Calculated properties

- P (space group R-3m), +2.4% uniaxial strain along [0001], other dimensions held: vdW-DF2 strain energy 0.762 meV atom⁻¹, tension-positive uniaxial stress 0.365 GPa
- hexagonal Co₃Ni (space group P6̄m2), +1% biaxial strain in the (0001) plane, other dimensions held: r²SCAN-L magnetization M 1.43 Bohr magnetons per atom
- monoclinic Mg₂STe (space group Cm): SevenNet-l3i5 (machine-learned potential) cell volume per atom 28.4 Å³ per atom
- orthorhombic MoWRu₂Co₄ (space group Amm2): PBEsol+DMFT calculated E_g 0.00 eV
- orthorhombic Cu₄Zn₃ (space group Immm), at 5 GPa: DFT (r2SCAN) cell volume per atom 11.9 Å³ per atom
- hexagonal Y₃PdIn₅ (space group P6̄2m): r²SCAN+SOC E_f -0.74 eV atom⁻¹
- CoFeAl (space group I4mm): AM05+SOC magnetization M 1.05 Bohr magnetons per atom
- wurtzite-derived orthorhombic zinc tin nitride (space group Pna2₁): rev-vdW-DF2 cell volume per atom 13.7 Å³ per atom
- Sc8In2AlGa (space group Imm2), +3% biaxial strain in the (100) plane: DFT (r2SCAN) lattice constant a 4.832 Å, b 12.82 Å, c lattice constant 8.816 Å, calculated density 4.170 g/cm3, average nearest-neighbour interatomic distance 2.941 Å, shortest Al nearest-neighbour distance 2.883 Å
- orthorhombic KAsS₃ (space group Immm): DFT (r2SCAN) E_f -0.58 eV atom⁻¹
- monoclinic C₆H₆F₈O₆ (space group C2/c), at 2 GPa: rVV10 maximum first-shell C–neighbour separation r_max 1.381 Å, volumetric strain -9.710 %
- trigonal Fe₆CAs₂ (space group P3̄1m), at 10 GPa: DFT-PBEsol electronic density of states near the Fermi level (within about 0.2 eV) 0.950 states/eV per atom, degree of spin polarisation around E_F -12.24 %, largest local magnetic moment (spin contribution) 1.403 Bohr magnetons
- hexagonal Fe₆GaGe (space group P6̄m2): PET-OMat-S (machine-learned potential) E_f -0.11 eV atom⁻¹
- CoPtNi4 (space group C2/m): DFT-PBEsol magnetization M 0.79 Bohr magnetons per atom
- orthorhombic Ir₃RuO₈ (space group Immm), +3% uniaxial strain along [100]: DFT (r2SCAN) electronic density of states near the Fermi level (within about 0.4 eV) 0.463 states/eV per atom, tension-positive uniaxial stress 15.63 GPa
- cubic MnFe₃N₄ (space group P4̄3m): PBEsol+SOC magnetization M 0.17 Bohr magnetons per atom
- trigonal HfPd₂O₆ (space group P3̄1m): vdW-DF calculated E_g 0.81 eV
- orthorhombic NiSbO₂ (space group C222₁), spins ferromagnetic: DFT (r2SCAN) electronic density of states near the Fermi level (within about 0.4 eV) 0.128 states/eV per atom, degree of spin polarisation around E_F -67.61 %, largest local magnetic moment (spin contribution) 1.013 Bohr magnetons
- orthorhombic BaSnHf₂O₆ (space group Pmm2): GW (G0W0 from PBE) calculated minimum direct energy gap 4.688 eV
- monoclinic Hf₃PtS₄Te₄ (space group P2/m), +3% biaxial strain in the (100) plane: MVS electronic density of states near the Fermi level (within about 0.4 eV) 0.223 states/eV per atom
- cubic PbHfS₃ (space group Pm3̄m): LDA (VWN) (remark: doubtful) m_h* (harmonic average over directions) 0.767 m₀
- tetragonal CoPd₂Zn (space group P4mm): DFT-PBEsol (remark: without LO-TO splitting) maximum zone-center phonon frequency (no LO-TO splitting) 256 cm-1
- tetragonal Ir₃CuAl₄ (space group I4/mmm), I4/mmm order with 42% unlike pairs: DFT (r2SCAN) cell volume per atom 13.3 Å³ per atom
- triclinic SiGe₃N₄O₂ (space group P1), +1.5% biaxial strain in the (001) plane: r²SCAN+rVV10 calculated E_g 3.66 eV